Simulation summary

## luzonite Ga0.75Al0.25As (P-43m, cubic), interstitial hydrogen (H_i), chemically ordered alloy
r²SCAN with HSE06 band edges results
remark: a lower state may be missing
highest stable defect charge state: 1 e
lowest charge state that is stable: -1 e